1. corundum (Al2O3), point defect Pd_Al, spin-1/2 center with charge -2 and roughly C1 symmetry: DD-PBE0 on HSE06 geometries integrated spin density summed over all Al sites 0.00 electrons, integrated spin density summed over all O sites 0.19 electrons, integrated spin density summed over all Pd sites 0.81 electrons